Calculated properties

At the MS2 level, germanium incorporated on the magnesium sublattice (Ge(Mg)) in anti-bixbyite Mg3N2 (substituted fraction x = 1/24) (remark: doubtful: it includes the strain energy of another functional's geometry) shows a substitutional energy of 3.2 eV. According to SevenNet-0+D3(BJ) (machine-learned potential), palladium incorporated on the magnesium sublattice (Pd(Mg)) in MgSiO3 post-perovskite (space group Cmcm, no. 63) (substituted fraction x = 1/12) has a substitutional energy of 6.5 eV. At the PET-OMat-S (machine-learned potential) level, scandium incorporated on the uranium sublattice (Sc(U)) in UReB3 (space group P63/mmc, no. 194) (substituted fraction x = 1/12) shows a substitutional energy of 0.5 eV. At the DFT-HSE06 level, Cr substituting for Sn in 4H-SnS2 (space group P63mc) (1 in 8) (remark: doubtful: it includes the strain energy of another functional's geometry) shows a substitutional energy of 0.0 eV.